Computed values

crystal	functional	remark	result
crystalline NbVN$_2$ on top of HfSiO$_4$, with 4.5 O/nm² at the interface	DFT-r2SCAN	a learned potential made the glass; this method failed its lab check	EWF 5.679 eV
ScGa on InAs(001)	r²SCAN with HSE06 band edges	this method failed its lab check	Schottky barrier Φ$_n$ -0.63 eV; Schottky barrier Φ$_p$ 0.88 eV